Crystal & Space group & Method & Result \\
\hline
ScTi$_{5}$Sn$_{3}$ & No. 193 & r2SCAN & minimum titanium–tin bond distance d$_{min}$ 2.71 angstrom; nearest-neighbour Sc–Sc distance 2.87 angstrom; nearest-neighbour Ti–Ti distance 2.87 angstrom \\
Ra$_{2}$TcF$_{8}$ & No. 12 & r2SCAN & minimum technetium–fluorine bond distance d$_{min}$ 1.92 angstrom; minimum radium–fluorine bond distance d$_{min}$ 2.64 angstrom \\
Rb$_{3}$K$_{2}$TeO$_{6}$ & No. 12 & r2SCAN & minimum tellurium–oxygen bond distance d$_{min}$ 1.95 angstrom; minimum potassium–oxygen bond distance d$_{min}$ 2.73 angstrom; minimum rubidium–oxygen bond distance d$_{min}$ 2.75 angstrom \\
Sr$_{3}$MgRe$_{2}$N$_{6}$ & No. 164 & r2SCAN & minimum rhenium–nitrogen bond distance d$_{min}$ 1.78 angstrom; minimum magnesium–nitrogen bond distance d$_{min}$ 2.21 angstrom; minimum strontium–nitrogen bond distance d$_{min}$ 2.62 angstrom \\
Y$_{4}$AsPS$_{2}$ & No. 10 & r2SCAN & minimum yttrium–phosphorus bond distance d$_{min}$ 2.78 angstrom; minimum yttrium–sulfur bond distance d$_{min}$ 2.82 angstrom; minimum yttrium–arsenic bond distance d$_{min}$ 2.83 angstrom \\
La2Fe2O5S2 & C2/m & r2SCAN & minimum iron–oxygen bond distance d$_{min}$ 1.75 angstrom; nearest-neighbour S–S distance 2.08 angstrom; minimum lanthanum–oxygen bond distance d$_{min}$ 2.34 angstrom \\
barium magnesium boride BaMgB12 & Fm-3m & r2SCAN & nearest-neighbour B–B distance 1.70 angstrom; minimum barium–boron bond distance d$_{min}$ 3.08 angstrom; minimum magnesium–boron bond distance d$_{min}$ 3.08 angstrom \\
La$_{3}$MgN & No. 65 & r2SCAN+rVV10 & minimum lanthanum–nitrogen bond distance d$_{min}$ 2.54 angstrom; nearest-neighbour Mg–Mg distance 3.37 angstrom \\
AgICl5 & P-1 & r2SCAN+rVV10 & minimum silver–chlorine bond distance d$_{min}$ 2.42 angstrom; minimum iodine–chlorine bond distance d$_{min}$ 2.42 angstrom \\
Y4CoAu & P-1 & r2SCAN & minimum yttrium–cobalt bond distance d$_{min}$ 2.77 angstrom; minimum yttrium–gold bond distance d$_{min}$ 2.96 angstrom \\
Ca$_{2}$Au$_{3}$ZnGe$_{4}$ & No. 115 & r2SCAN & minimum gold–germanium bond distance d$_{min}$ 2.49 angstrom; minimum zinc–germanium bond distance d$_{min}$ 2.60 angstrom; minimum calcium–germanium bond distance d$_{min}$ 3.21 angstrom \\
Rb$_{3}$Eu(PO$_{4}$)$_{2}$ & No. 164 & r2SCAN & minimum phosphorus–oxygen bond distance d$_{min}$ 1.51 angstrom; minimum europium–oxygen bond distance d$_{min}$ 2.31 angstrom; minimum rubidium–oxygen bond distance d$_{min}$ 2.71 angstrom \\
C$_{13}$H$_{10}$ClNO & No. 2 & r2SCAN+rVV10 & minimum hydrogen–nitrogen bond distance d$_{min}$ 1.02 angstrom; minimum carbon–hydrogen bond distance d$_{min}$ 1.08 angstrom; minimum carbon–oxygen bond distance d$_{min}$ 1.23 angstrom; nearest-neighbour C–C distance 1.39 angstrom; minimum carbon–chlorine bond distance d$_{min}$ 1.74 angstrom \\
BaNiGe$_{3}$ & No. 63 & r2SCAN & minimum nickel–germanium bond distance d$_{min}$ 2.41 angstrom; minimum barium–germanium bond distance d$_{min}$ 3.34 angstrom \\
TaNb$_{12}$In$_{3}$ & No. 47 & r2SCAN & nearest-neighbour Nb–Nb distance 2.55 angstrom; minimum tantalum–niobium bond distance d$_{min}$ 2.91 angstrom; minimum niobium–indium bond distance d$_{min}$ 2.96 angstrom \\
NaGa4I5 & I4/m & r2SCAN+rVV10 & minimum sodium–iodine bond distance d$_{min}$ 3.19 angstrom; minimum gallium–iodine bond distance d$_{min}$ 3.20 angstrom \\
MoNi$_{9}$Al$_{2}$ & No. 123 & r2SCAN & minimum nickel–aluminum bond distance d$_{min}$ 2.46 angstrom; nearest-neighbour Ni–Ni distance 2.50 angstrom; minimum molybdenum–nickel bond distance d$_{min}$ 2.51 angstrom \\
Ti$_{2}$Mn$_{2}$RhIrAl$_{2}$ & No. 115 & r2SCAN & minimum titanium–iridium bond distance d$_{min}$ 2.57 angstrom; minimum titanium–manganese bond distance d$_{min}$ 2.57 angstrom; minimum manganese–aluminum bond distance d$_{min}$ 2.59 angstrom; minimum rhodium–aluminum bond distance d$_{min}$ 2.65 angstrom \\
Rb2FePu3O12 & C2/m & r2SCAN & minimum plutonium–oxygen bond distance d$_{min}$ 1.88 angstrom; minimum iron–oxygen bond distance d$_{min}$ 1.91 angstrom; minimum rubidium–oxygen bond distance d$_{min}$ 3.23 angstrom \\
CsK4Pd3F12 & Im-3 & r2SCAN & minimum palladium–fluorine bond distance d$_{min}$ 1.96 angstrom; minimum potassium–fluorine bond distance d$_{min}$ 2.58 angstrom; minimum cesium–fluorine bond distance d$_{min}$ 3.37 angstrom \\
ZrVSe$_{4}$ & No. 12 & r2SCAN+rVV10 & minimum vanadium–selenium bond distance d$_{min}$ 2.54 angstrom; minimum zirconium–selenium bond distance d$_{min}$ 2.65 angstrom \\
ordered Sc$_{2}$CTe$_{0.5}$S$_{0.5}$ & No. 187 & r2SCAN & minimum scandium–carbon bond distance d$_{min}$ 2.33 angstrom; minimum scandium–sulfur bond distance d$_{min}$ 2.66 angstrom; minimum scandium–tellurium bond distance d$_{min}$ 2.97 angstrom \\
BaMg$_{30}$CoO$_{32}$ & No. 123 & r2SCAN+U & minimum cobalt–oxygen bond distance d$_{min}$ 1.90 angstrom; minimum magnesium–oxygen bond distance d$_{min}$ 1.90 angstrom; minimum barium–oxygen bond distance d$_{min}$ 2.37 angstrom \\
rubidium lithium tin fluoride RbLi2SnF8 & P-1 & r2SCAN & minimum lithium–fluorine bond distance d$_{min}$ 1.94 angstrom; nearest-neighbour F–F distance 1.95 angstrom; minimum tin–fluorine bond distance d$_{min}$ 1.96 angstrom; minimum rubidium–fluorine bond distance d$_{min}$ 2.80 angstrom \\